DFT-HSE06 predicts that SrAuBi intermetallic (space group P63/mmc, No. 194) (+0.5% biaxial strain in the (10-10) plane) (remark: doubtful: the step to a band edge, which was taken from another method's bands, may not hold here) has a theoretical E_g of 0.00 eV.
DFT (LDA) gives C1 Ge4 Si3 (space group Pm, No. 6) an electronic DOS in a window of about ±0.2 eV centered on the Fermi energy of 0.154 states/eV per atom.
DFT-r2SCAN gives L10 AgAu (space group P4/mmm) (-1% uniaxial strain along [100]) an atomic volume of 17.4 Å³/atom.
PBE+U gives manganese nickel tin oxide (MnNi2Sn3O9) (space group C2/c, No. 15) a maximum atom-resolved spin moment of 4.570 μ_B.
bond-order (force field) predicts that CdZn4Te5 (space group I-4m2) (+0.5% uniaxial strain along [001]) has an E_strained − E_unstrained of 0.082 meV/atom and a uniaxial stress (tension positive) of 0.185 GPa.
DFT-PBEsol gives InGaS3 (space group R32) a formation enthalpy of -0.57 eV per atom.
PET-OMat-S+D3(BJ) (machine-learned potential) predicts that Hf1 N8 Si5 (space group Pm, No. 6) has a lowest optical phonon frequency at Γ (imaginary shown as negative) of 30.37 cm^-1.
PBE+U gives EuAgCu5 intermetallic (space group Pnma, No. 62) a magnetic moment per atom of 0.00 μ_B/atom.
r2SCAN+D3(BJ) gives Hf2TiS6 (space group C2/m) (+1% biaxial strain in the (001) plane) a cell length a of 18.63 Å, a b-axis length of 3.592 Å, a unit-cell parameter c of 5.777 Å, a density of 5.130 g cm⁻³, a ⟨d_NN⟩ of 2.482 Å and a shortest Hf nearest-neighbour distance of 2.516 Å.
DFT-PBE gives Al2 Be1 C1 Si1 (space group P3m1, No. 156) (at 3 GPa) an atomic volume of 14.3 Å³/atom.
PET-OMat-S+D3(BJ) (machine-learned potential) predicts that rhombohedral Bi2Se3 has a G_Hill of 19.47 GPa, a Hill Young's modulus E_H of 49.98 GPa, an elastic stiffness constant C11 of 77.44 GPa, an elastic stiffness constant C12 of 24.49 GPa, an elastic stiffness constant C13 of 25.61 GPa and an elastic stiffness constant C33 of 48.51 GPa. Measurements on Bi2Se3 (rhombohedral, R-3m) find a Young's modulus of 58.6 GPa (298 K, 360 nm polycrystalline (001)-oriented film on sapphire, nanoindentation).
DFT-PBEsol gives Zn2SnGeO6 (space group C2/m) (+1% uniaxial strain along [001]) an E_strained − E_unstrained of 0.680 meV/atom and a uniaxial stress (tension positive) of 2.230 GPa.